Within DFT-r2SCAN, BaCoPdSb2 (P4/nmm, No. 129) is found to have a Co–Sb nearest-neighbor distance of 2.68 Å, a Pd–Sb nearest-neighbor distance of 2.71 Å and a Ba–Co nearest-neighbor distance of 3.54 Å.